First-principles data

Formula  Space group  Functional  Remark  Electron effective mass [m_0]
MgZnCdO3  P1, no. 1  r2SCAN+D4  -  0.24
Ca3MgAsSe2Cl  Immm  DFT (PBEsol)  -  0.23
GePbN2O  Cm, no. 8  r2SCAN meta-GGA  -  0.30
MoSnS4  I-4, no. 82  TASK  doubtful: the gap is so narrow that the bands may be inverted  0.86
Ag2CuSbS4  I-4, no. 82  HSE06 hybrid DFT  -  0.16
Rb3Al2GaBi3H3  R3  TASK  -  0.08
Mg2HgSeTe2  Cm, no. 8  DFT (PBEsol)  -  0.12
ordered Mg0.75Hg0.25Se  R-3m, no. 166  PBEsol+D3(BJ)  -  0.25
Li2PbSnS2Se2  C2, no. 5  r2SCAN meta-GGA  -  0.48
InAl3P2Sb2  P3m1, no. 156  r2SCAN+D3(BJ)-ATM  -  0.23
AgInSnTe4  I-4, no. 82  DFT (PBEsol)  -  0.05
ordered Ge0.5Si0.5S2  I-4, no. 82  mTASK  -  0.97
Ca3Cd2Cu2As4  P-3m1, no. 164  DFT (PBEsol)  doubtful: the gap is so narrow that the bands may be inverted  0.80
Au2CuVTe4  P-42m, no. 111  OFR2  -  1.58
Hg3STe2  C2  DFT (PBEsol)  -  0.33
Na2PbHgCl6  R3, no. 146  HSE06 hybrid DFT  -  0.84
Cs2HfBr2I4  C2/m, no. 12  AM05  doubtful  1.24
Li2MgCdN2  R3m  r2SCAN meta-GGA  -  0.16
NaYSeTe  R3m, no. 160  DFT (PBEsol)  -  0.46
CdAgCl3  P-31m, no. 162  r2SCAN meta-GGA  -  0.35
ordered Sr0.5Ca0.5O  R-3m, no. 166  PBEsol+D3(BJ)  -  0.53
Zn3SSeTe  Imm2  DFT-LDA  -  0.11
SrMgPCl  P3m1, no. 156  DFT-LDA  -  0.55
PbSi4C5  Imm2  r2SCAN meta-GGA  doubtful  0.36